Computed values

In experiments on unstrained MgGeP2 (sphalerite, F-43m), the band gap is 2.0 eV. At the HSE level, MgGeP2 (I-42d) (+1% biaxial strain in the (100) plane) shows a calculated minimum direct band gap of 2.175 eV, a strain energy of 1.428 meV per atom and a ⟨σ_∥⟩ (tension positive) of 1.026 GPa.
At the HSE12 level, rhombohedral ordered SnS0.2Se0.6Te0.2 (R3m, No. 160) (on the lattice of Pb5SSe3Te) shows a calculated minimum direct band gap of 0.362 eV.
According to DD-r²SCANH, K2AgSbO4 (I-4) (+2% biaxial strain in the (001) plane) has a calculated minimum direct band gap of 3.927 eV.
According to HSE, CsNaLi4AsP (Pmm2) has a calculated minimum direct band gap of 0.922 eV.